Calculated properties

Formula  Symmetry  System  Functional  Remark  Δρ$_⊥$/ρ$_0$ (orbital, averaged over three axes, Bλ = 100 T·nm) [%]  Δρ$_⊥$/ρ$_0$ (orbital, averaged over three axes, Bλ = 1000 T·nm) [%]  Longitudinal orbital MR ratio [ρ(B) − ρ(0)]/ρ(0) at Bℓ = 100 T nm, three-axis mean [%]  Longitudinal orbital MR ratio [ρ(B) − ρ(0)]/ρ(0) at Bℓ = 1000 T nm, three-axis mean [%]
Sr$_{10}$Al$_4$Si$_6$O  Immm  r²SCAN geometry, a < b < c setting  LAK + Boltzmann transport with a constant mean free path  not checked against measurements  1.7  92  1.0  42
calcium nickel nitride (CaNiN)  P4$_2$/mmc  at the r2SCAN equilibrium geometry  LAK + Boltzmann transport with a constant mean free path  not checked against measurements  0.92  28  0.42  4.7
Nb$_4$AlC$_3$ MAX phase  -  at the r2SCAN equilibrium geometry  r²SCAN + Boltzmann transport with a constant mean free path  not checked against measurements  1.7  45  0.78  9.9
La$_3$GaBr$_3$  Pm$\bar{3}$m  at the r2SCAN equilibrium geometry  r²SCAN + SOC + Boltzmann transport with a constant mean free path  not checked against measurements; without dispersion, so weakly bound layers or chains may lie too far apart  1.3  45  0.30  3.8
Ca$_2$Cu  Pnma  after r2SCAN structural relaxation, unit cell with b < a < c  r²SCAN + Boltzmann transport with a constant mean free path  not checked against measurements; without dispersion, so weakly bound layers or chains may lie too far apart  4.7  96  1.9  33
B2 MgAu  Pm-3m  r2SCAN structure  PBEsol + Boltzmann transport with a constant mean free path  not checked against measurements  0.55  19  0.17  5.6
Mo$_3$NiB$_3$  Cmcm  r²SCAN geometry, a < b < c setting  LAK + Boltzmann transport with a constant mean free path  not checked against measurements  2.1  43  0.97  18
TaBe12  I4/mmm  r2SCAN structure  r²SCAN + SOC + Boltzmann transport with a constant mean free path  not checked against measurements  2.0  45  0.85  25
Rb$_2$Hg$_7$  P$\bar{3}$m1  at the r2SCAN equilibrium geometry  LAK + Boltzmann transport with a constant mean free path  not checked against measurements  2.9  64  1.1  22
Y2CH2  P-3m1  r2SCAN structure  r²SCAN + Boltzmann transport with a constant mean free path  not checked against measurements  1.3  97  0.30  8.8
Pt$_2$Te$_3$  R$\bar{3}$m  at the r2SCAN equilibrium geometry  PBEsol + Boltzmann transport with a constant mean free path  not checked against measurements; without dispersion, so weakly bound layers or chains may lie too far apart  2.5  68  2.5  60
CaAu  Cmcm  crystal structure from r2SCAN, cell edges a, c, b in order of increasing length  HSE06 + Boltzmann transport with a constant mean free path  not checked against measurements  1.4  39  0.50  12
Pd5Al3  Pbam  r2SCAN structure, axes c < a < b  PBEsol + Boltzmann transport with a constant mean free path  not checked against measurements  2.5  54  1.7  25
La$_2$Ru$_3$Ge$_5$  Ibam  r2SCAN-relaxed structure, c < a < b  HSE06 + Boltzmann transport with a constant mean free path  not checked against measurements  7.3  160  3.6  34
Mg2Ir5ZnB2  P4/mbm  r2SCAN lattice parameters and atomic positions  r²SCAN + Boltzmann transport with a constant mean free path  not checked against measurements  5.4  130  4.4  75
CrB-type ScSi  Cmcm  r2SCAN structure, axes c < a < b  r²SCAN + Boltzmann transport with a constant mean free path  not checked against measurements  0.60  27  0.34  15